First-principles data

formula, space group, functional, remark, formation energy per atom [eV atom⁻¹]
Sr2Ag2PSb, P-6m2, PBEsol, -, -0.74
GaAl2C, R-3m, vdW-DF3-opt2, doubtful: it includes the strain energy of another functional's geometry, -0.04
PbSrSc4O8, P-31m, MACE-MPA-0 (machine-learned potential), -, -3.03
CaAgGa3, I4mm, PET-OMat-S (machine-learned potential), -, -0.34
Ba2CuPd3Zn4, C222, LDA, doubtful: it includes the strain energy of another functional's geometry, -0.33
SrVFeP2, I-4m2, PBEsol, -, -0.85
Nb3MoAl2B2, P3m1, RPA@r²SCAN, -, -0.43
Zn2CdTe3, Cmc2_1, LDA, doubtful: it includes the strain energy of another functional's geometry, -0.35
Ni2TeSe6, P-31m, TM, doubtful: it relaxed to a cell whose proportions differ from the given one's by over 8%, -0.14
MgLa2C2, I4/mmm, OFR2, -, -0.04
NbCoNiAl, P-43m, r2SCAN, doubtful, -0.46
Y2Mn3CoSi4, P-4m2, PBEsol, -, -0.71
Ta3Ru2, R-3m, PBEsol, -, 0.19
Zn2CrS4, Aem2, PET-OMat-S (machine-learned potential), doubtful: it includes the strain energy of another functional's geometry, -0.42
TaNi4Al3, P4/mmm, PET-OMat-S (machine-learned potential), -, -0.54
Ga2Al2BSb5, R3m, PBEsol, -, 0.09
LiMgAg2Au3, C2, N12, -, -0.15
Cs2Li2NiPdSe4, Pmm2, BLYP, doubtful: it includes the strain energy of another functional's geometry, -0.81
CoPTe, P2_13, WC, -, -0.39
TaNb2C, Cmmm, r2SCAN, -, -0.36
Mg2PSb3, Cmc2_1, r2SCAN, -, -0.09
SnSi3C2Ge2, Cm, WC, doubtful: it includes the strain energy of another functional's geometry, 0.28
Cd2Mg5S4Se3, R3m, r2SCAN, -, -1.33
HgGeZn2Te4, C2/m, PET-OMAD-S (machine-learned potential), -, -0.12
In6GaN7, R3, PET-OMat-S (machine-learned potential), -, -0.03
SrPb2N2, P-3m1, RPA@r²SCAN, -, -0.20
LuScNi2Ga4, Amm2, PBEsol, -, -0.69
Fe3CoMnNi, P4mm, RPA@PBEsol, doubtful: it includes the strain energy of another functional's geometry, 0.04
TaNb2Mo3, P2/m, rMS-RPBEl, doubtful: it includes the strain energy of another functional's geometry, -0.09
Sr3Al3Ge2TaO14, P321, r2SCAN, -, -2.99
Ba2Mg6Si2Ge, Cm, PET-OMat-S (machine-learned potential), -, -0.26
TiMo2TaO8, P-6m2, rev-vdW-DF2, -, -2.30